Q: What does r2SCAN with HSE06 band edges give for interstitial S in AgIn5S8 (F-43m)?
A: The (+1/0) CTL above the VBM is 0.57 eV and the (+1/0) CTL below the CBM is 0.38 eV.

Q: What does r2SCAN give for a nearest-neighbor La_Hf–Sr_Hf pair in monoclinic hafnium oxide (remark: the host may rearrange around La_Hf–Sr_Hf(0); the host may rearrange around La_Hf–Sr_Hf(-1))?
A: The (0/-1) CTL above the VBM is 0.26 eV.